Mg3BN3 in P4/mmm, +3% biaxial strain in the (001) plane, other dimensions held
functional: LDA
calculated band gap: 0.00 eV

Ba₃NbSn₂O₉ in P3̄m1
functional: r²SCAN
density of electronic states g(E) within roughly 0.4 eV on either side of the Fermi level: 0.283 states/eV per atom